monoclinic TiNbGe2Si2 (C2, monoclinic) by PBEsol => lowest optical phonon frequency at Γ (imaginary shown as negative) 125.3 cm⁻¹, electron-phonon coupling parameter 0.206, mean free path of electrons at 300 K 17.00 nm
In3BP4 (P-4m2) by PBEsol => lowest optical phonon frequency at Γ (imaginary shown as negative) 47.48 cm⁻¹, average κ_L at 300 K 8.059 W m-1 K-1, κ_L perpendicular to c at 300 K 8.608 W m-1 K-1, lattice thermal conductivity (κ_xx + κ_yy + κ_zz)/3 at 300 K with one isotope per element 8.079 W m-1 K-1
rhombohedral Ba2BN2H (R-3m, rhombohedral) by PBEsol => lowest optical phonon frequency at Γ (imaginary shown as negative) 37.12 cm⁻¹, average high-frequency dielectric constant 4.076, orientationally averaged refractive index in the long-wavelength limit 2.019, extraordinary minus ordinary refractive index -0.020
tetragonal Hf2MoIn (P4/mmm, tetragonal) by WC => lowest optical phonon frequency at Γ (imaginary shown as negative) 88.87 cm⁻¹
Pd3AgCu2 (P-3m1), +1.2% shear strain between [11-20] and [0001] by r²SCAN => lowest optical phonon frequency at Γ (imaginary shown as negative) 47.84 cm⁻¹
trigonal MgZn5O6 (P-3m1, trigonal), -0.5% uniaxial strain parallel to [0001] by r²SCAN => lowest optical phonon frequency at Γ (imaginary shown as negative) 69.20 cm⁻¹, average high-frequency dielectric constant 4.390, orientationally averaged refractive index in the long-wavelength limit 2.095
monoclinic LuBrI2 (P21/m, monoclinic), -1.5% (010) biaxial strain by r²SCAN+D3(BJ) => lowest optical phonon frequency at Γ (imaginary shown as negative) 33.65 cm⁻¹
cubic LuAl (Pm-3m, cubic), +1.6% uniaxial strain parallel to [001] by optB86b-vdW => lowest optical phonon frequency at Γ (imaginary shown as negative) 232.7 cm⁻¹
orthorhombic LaLuCo2Si2 (Imma, orthorhombic), +1.2% uniaxial strain parallel to [100] by PET-OMat-S (machine-learned potential) (remark: doubtful: it relaxed to a cell whose proportions differ from the given one's by over 8%) => lowest optical phonon frequency at Γ (imaginary shown as negative) 82.18 cm⁻¹
Ta4N3 (I4/mmm), +0.8% uniaxial strain along [001] by HSE06 => lowest optical phonon frequency at Γ (imaginary shown as negative) 78.53 cm⁻¹
SiO2 (P21), at 4 GPa by PBEsol => lowest optical phonon frequency at Γ (imaginary shown as negative) 56.13 cm⁻¹, average high-frequency dielectric constant 2.440, orientationally averaged refractive index in the long-wavelength limit 1.562; vs measured: SiO2 (amorphous, fused quartz) at ambient pressure: refractive index 1.46 (visible); SiO2 (α-quartz, P3121) at ambient pressure: electronic permittivity 2.4
hexagonal TiRuAs (P-62m, hexagonal) by PBEsol => lowest optical phonon frequency at Γ (imaginary shown as negative) -54.46 cm⁻¹
ReCrB2 (Amm2) by HSE06 => lowest optical phonon frequency at Γ (imaginary shown as negative) 178.6 cm⁻¹
GaCl (Cmcm), +1.6% uniaxial strain along [001] by rVV10 => lowest optical phonon frequency at Γ (imaginary shown as negative) 51.32 cm⁻¹
P2S3 (Pmn21) by r²SCAN+D3(BJ) => lowest optical phonon frequency at Γ (imaginary shown as negative) 59.65 cm⁻¹
Cs2GeCl5Br (I4mm), +0.8% uniaxial strain along [110] by r²SCAN => lowest optical phonon frequency at Γ (imaginary shown as negative) 47.73 cm⁻¹